combined attack of H3PO4(aq) and H3O⁺(aq) that cleaves the Si–N bond in silicon nitride modeled as the cluster Si(NHSiH3)2(OH)-NHSiH3, 3 further explicit waters, etchant at 1 mol/L, its parts already together, associative path; PBE0-D3(BJ)/SMD//B3LYP-D4 (remark: this method missed its lab check); Gibbs energy of the third transition state relative to the separated reactants (Si-N breaks, 25 °C) 10.9 kJ/mol; Gibbs energy of the product complex relative to the separated reactants (25 °C) -32.7 kJ/mol
aqueous-phase oxidation of In(OH)2(H2O)-AsH2 (a model cluster for InAs) with H2O2 at the In-As bond, 4 further explicit waters, etchant at 1 mol/L, multistep oxidation; PBE0-D3(BJ)/SMD//B3LYP-D4 (remark: this method missed its lab check; the vibrations don't confirm a saddle; includes the metal's uptake of water; the metal may hold too few waters); Gibbs energy of the third transition state relative to the separated reactants (In-As breaks, 25 °C) -255.6 kJ/mol
Ga-Sb bond breaking by H3PO4(aq) in GaSb modeled as a Ga(OH)2(H2O)-SbH2 cluster, 3 further explicit waters, etchant at 1 mol/L, a path on which the metal first binds the new group; LC-ωPBE-D3(BJ)/SMD//B3LYP-D4 (remark: this method missed its lab check; in ωB97M-V/SMD it lies below a neighboring minimum, so is no barrier from that side; the vibrations don't confirm a saddle; includes the metal's uptake of water; the metal may hold too few waters); Gibbs energy of the third transition state relative to the separated reactants (Ga-Sb breaks, 25 °C) 9.1 kJ/mol
the aqueous cleavage of the Ge-Ge bond of Ge(GeH3)(OH)2-GeH3 (a cluster model of germanium) by HF, 6 further explicit waters, etchant at 1 mol/L, associative path; ωB97M-V/C-PCM//B3LYP-D4 (remark: this method missed its lab check; in ωB97M-V/SMD it lies below a neighboring minimum, so is no barrier from that side); Gibbs energy of the third transition state relative to the separated reactants (H transfer, 25 °C) 120.1 kJ/mol
aqueous cleavage of the Si-O bond of Si(OSi(OH)3)F2-OSi(OH)3 (a cluster model of SiO2) by HF2⁻, 3 further explicit waters, etchant at 1 mol/L, associative path; LC-ωPBE-D3(BJ)/SMD//B3LYP-D4 (remark: this method missed its lab check; in ωB97M-V/SMD it lies below a neighboring minimum, so is no barrier from that side); Gibbs energy of the third transition state relative to the separated reactants (H transfer, 25 °C) -2.2 kJ/mol
aqueous cleavage of the Si-O bond of SiF-O at a corner of the prism Si6O9, on the edge between its two triangles, whose other corners bear H (a cluster model of SiO2) by HF, 3 further explicit waters, etchant at 1 mol/L, associative path; PBE0-D3(BJ)/SMD//B3LYP-D4 (remark: this method missed its lab check; in ωB97M-V/SMD it lies below a neighboring minimum, so is no barrier from that side); Gibbs energy of the third transition state relative to the separated reactants (H transfer, 25 °C) 53.7 kJ/mol
aqueous HF/H3O⁺ cleavage of the B-N bond of the B(NH2)(OH)-NHB(NH2)2 cluster, a model of boron nitride, 3 further explicit waters, etchant at 1 mol/L, its parts already together, associative path; PBE0-D3(BJ)/SMD//B3LYP-D4 (remark: this method missed its lab check; no saddle was found, so a constrained structure stands in for it); Gibbs energy of the third transition state relative to the separated reactants (B-N breaks, 25 °C) -21.6 kJ/mol
the aqueous oxidation of the Ge-Si bond of Ge(SiH3)(OH)2-SiH3 (a cluster model of SiGe) by H2O2 with NH3, 3 further explicit waters, etchant at 1 mol/L, its parts already together, multistep oxidation; r2SCAN-D4/SMD//B3LYP-D4 (remark: this method missed its lab check); Gibbs energy of the third transition state relative to the separated reactants (Ge-O forms, O-O breaks and H transfer, 25 °C) 35.3 kJ/mol
aqueous-phase rupture of the Zr–N linkage in Zr(OH)3-NHZr(OH)3, a molecular model of surface-oxidised zirconium nitride, by H2O2 whose O–O bond stays unbroken, 3 further explicit waters, etchant at 1 mol/L, a path on which the metal first binds the new group; ωB97M-V/SMD//B3LYP-D4 (remark: this method missed its lab check; in ωB97M-V/SMD it lies below a neighboring minimum, so is no barrier from that side; includes the metal's uptake of water; the metal may hold too few waters; forms with a further bridge, which can be much lower, were left out); Gibbs energy of the third transition state relative to the separated reactants (H transfer, 25 °C) -160.6 kJ/mol
W-N bond breaking by aqueous H3PO4 etchant on surface-oxidized W nitride (surface cluster model WO2(OH)-NHWO2OH), 3 further explicit waters, etchant at 1 mol/L, a path on which the metal first binds the new group; ωB97M-V/C-PCM//B3LYP-D4 (remark: this method missed its lab check; the vibrations don't confirm a saddle; includes the metal's uptake of water; the metal may hold too few waters; forms with a further bridge, which can be much lower, were left out); Gibbs energy of the third transition state relative to the separated reactants (W-N breaks, 25 °C) -61.7 kJ/mol
the aqueous cleavage of the Si-H bond of Si-H at a corner of a ten-atom cage cut from silicon and capped with H, as on a (111) face (a cluster model of silicon) by OH⁻ with N(CH3)4⁺, 3 further explicit waters, etchant at 1 mol/L, its parts already together, associative path; PBE0-D3(BJ)/SMD//B3LYP-D4 (remark: this method missed its lab check; in ωB97M-V/SMD it lies below a neighboring minimum, so is no barrier from that side); Gibbs energy of the third transition state relative to the separated reactants (H transfer, 25 °C) 45.4 kJ/mol
Si-O bond breaking by HF(aq) in SiO2 modeled as a SiF3-OSi(OH)3 cluster, 1 further explicit water, etchant at 1 mol/L, associative path; LC-ωPBE-D3(BJ)/SMD//B3LYP-D4 (remark: this method missed its lab check; no saddle was found, so a constrained structure stands in for it); Gibbs energy of the third transition state relative to the separated reactants (Si-O breaks, 25 °C) 43.5 kJ/mol
acetic acid-assisted hydrolysis of the Si-N bond of Si(NHSiH3)2F-NHSiH3 (a cluster model of silicon nitride) in aqueous solution, 3 further explicit waters, etchant at 1 mol/L, associative path; PBE0-D3(BJ)/SMD//B3LYP-D4 (remark: this method missed its lab check; in ωB97M-V/SMD it lies below a neighboring minimum, so is no barrier from that side); Gibbs energy of the third transition state relative to the separated reactants (H transfer, 25 °C) 21.1 kJ/mol
Ta-O bond breaking by HF(aq) in Ta2O5 modeled as a TaO(OH)2-OTaO(OH)2 cluster, 4 further explicit waters, etchant at 1 mol/L, a path on which the metal first binds the new group; r2SCAN-D4/SMD//B3LYP-D4 (remark: this method missed its lab check; the vibrations don't confirm a saddle; includes the metal's uptake of water; the metal may hold too few waters; forms with a further bridge, which can be much lower, were left out); Gibbs energy of the third transition state relative to the separated reactants (Ta-O breaks, 25 °C) -70.3 kJ/mol